We ran HSE06 with spin–orbit coupling on the In0.75Ga0.25As0.5625Sb0.4375/In0.125Al0.875Sb interface, pseudomorphic on GaSb(001) and found that its conduction band lineup (In0.125Al0.875Sb measured from In0.75Ga0.25As0.5625Sb0.4375) is 1.111 eV, its valence band lineup (In0.75Ga0.25As0.5625Sb0.4375 measured from In0.125Al0.875Sb) is 0.071 eV, its computed band gap of In0.75Ga0.25As0.5625Sb0.4375 is 0.170 eV and its computed band gap of In0.125Al0.875Sb is 1.352 eV.